r2SCAN+rVV10 on rescaled PBEsol geometries run on Ni in Fm-3m, Cd solute atom at the (111) surface, unreconstructed (557) slab with close-packed, square-faceted ledges and 12.0 Å terraces, Cd as a ledge adatom, 1 per 7.3 Å of ledge finished: Cd site moment, m(Cd) = 0.0 μ_B